Simulation summary

formula & system & theory & remark & smallest activation energy for an elementary H jump between metal cations, charge state 0 [eV] \\
\hline
doubly H-occupied O vacancy in low-density a-InGaZnO4, ρ = 4.75 g cm⁻³ & site mean & HSE06 & a learned potential made the glass; not checked against measurements & 0.66 \\